## rutile GeO2, N–N defect pair (N_{O}–N_{O}), most stable geometry for each charge state
HSE06 results
remark: the supercell may bias an open shell's anisotropy; not checked against measurements
ΔEf (q = 0) at a hydrostatic volume change ΔV/V0 = -1.5%: 100 meV
ΔEf (q = 0) at a hydrostatic volume change ΔV/V0 = +1.5%: -95 meV
formation energy at -2% (001) biaxial strain relative to the unstrained crystal, q = 0: 168 meV
formation energy at +2% (001) biaxial strain relative to the unstrained crystal, q = 0: -110 meV
change in defect formation energy at -1% strain under uniaxial stress along [100] for charge state 0, most favorable orientation: 15 meV
change in defect formation energy at +1% strain under uniaxial stress along [100] for charge state 0, most favorable orientation: -22 meV